Compound; Symmetry; Case; Functional; Remark; Result
Ta2S5; Pmmn; -; MACE-MPA-0 (machine-learned potential); doubtful: it relaxed to a cell whose proportions differ from the given one's by over 8%; formation energy -0.69 eV per atom
tetragonal K4PtNiH4; P4/mmm; -2% uniaxial deformation along [110]; B3LYP; -; calculated Eg^dir 1.468 eV